First-principles data

NbRuSi in No. 62 was studied in BEEF-vdW, where its volume equals 15.0 Å³ per atom.

PdV in No. 123 was studied in r²SCAN, where its energy of formation equals -0.20 eV per atom.

Within HSE06, AlCoLiNb in No. 216 (uniaxially strained by -2.4% along [110]) is found to have a calculated band gap of 0.91 eV.

AgAuSc in No. 107 was studied in r²SCAN, where its lattice constant a equals 3.538 Å, its lattice constant c equals 8.815 Å, its density equals 10.53 g/cm³ and its mean distance to the nearest neighbour equals 2.871 Å.

CaCl6SbTl in No. 149 was studied in HSE06+BSE, where its binding energy of the lowest direct exciton equals 0.805 eV, its energy of the lowest bright exciton equals 3.323 eV and its refractive index at 589 nm with excitons equals 2.217.

CNa4SeSr in No. 187 was studied in MACE-MPA-0 (machine-learned potential) (remark: doubtful: it relaxed to a cell whose proportions differ from the given one's by over 8%), where its bulk modulus equals 28 GPa.

Br2Cl2CsLu in No. 160 (external pressure of 1.5 GPa) was studied in r2SCAN+rVV10, where its hole mass (harmonic mean over directions) equals 1.651 m_e.

Within HSE06, Cu2MgSSnTe3 in No. 8 is found to have a calculated smallest direct gap of 0.961 eV.

Within r2SCAN+D3(BJ), MoSe8Ta3 in No. 44 (uniaxially strained by +1% along [100]) is found to have a density of states within about 0.4 eV of the Fermi level of 0.559 states/eV per atom, an energy relative to the unstrained cell of 0.969 meV/atom and a uniaxial stress, positive in tension of 1.481 GPa.

Within optB88-vdW, HgMg4S5 in I-4 is found to have a mean electron mass of 0.27 electron masses.

Within r²SCAN, GeIn2S in No. 31 is found to have a volume of 28.0 Å³ per atom.

Br4MnRb2 in No. 69 (uniaxially strained by +1% along [001]) was studied in GGA-PBEsol, where its hole mass (harmonic mean over directions) equals 1.390 m_e, its largest spin moment on one atom equals 4.179 μB, its energy relative to the unstrained cell equals 0.238 meV/atom and its uniaxial stress, positive in tension equals 0.282 GPa.

Within vdW-DF, Bi4Cd5Sr in No. 164 (under uniaxial strain of +1% in the [11-20] direction, other dimensions fixed) is found to have a calculated band gap of 0.00 eV.

Be6CdHgTe8 in F-43m was studied in WC, where its calculated band gap equals 1.10 eV.

Within MACE-MPA-0 (machine-learned potential), Al2FeNi in No. 123 (remark: without LO-TO splitting) is found to have a top optical phonon of 339 cm⁻¹.

Within HSE06, GeMo3Nb3Pb in No. 146 (uniaxially strained by +2% along [0001]) is found to have a density of states within about 0.2 eV of the Fermi level of 0.327 states/eV per atom, an energy relative to the unstrained cell of 4.708 meV/atom and a uniaxial stress, positive in tension of 4.492 GPa.

Within HSE06, Mg2GdAg in I4/mmm (at 4.5 GPa) is found to have a net moment of 0.00 μB per atom.

Bi2Se2Te in No. 6 was studied in r2SCAN+D3(BJ), where its lattice constant a equals 7.301 Å, its lattice constant b equals 4.227 Å, its lattice constant c equals 10.33 Å, its density equals 7.521 g/cm³, its mean distance to the nearest neighbour equals 2.925 Å and its β of the conventional cell equals 103.1 °. As measured, Bi2Se2Te (tetradymite structure, R-3m) has a density of 7.94 g/cm³ (from X-ray cell).

Within GGA-PBEsol, CuInSe8W2 in No. 15 is found to have an energy of formation of -0.16 eV per atom.

Ni5Pd in No. 123 (non-spin-polarized) was studied in r2SCAN+rVV10, where its volume equals 11.1 Å³ per atom.

Ag2SbSe4Sn in No. 10 was studied in r²SCAN, where its energy of formation equals -0.27 eV per atom.

Within MACE-MPA-0 (machine-learned potential), AgPd3Sc2 in No. 99 (biaxially strained by +1% in the (001) plane) is found to have a volume of 17.9 Å³ per atom.

AlAs2In2N in No. 164 was studied in HSE06 (remark: doubtful: it includes the strain energy of another functional's geometry), where its energy of formation equals 0.11 eV per atom.

Within TASK, Al2BaFe2O7 in No. 176 (external pressure of 4.5 GPa) (remark: doubtful) is found to have a hole mass (harmonic mean over directions) of 1.964 m_e.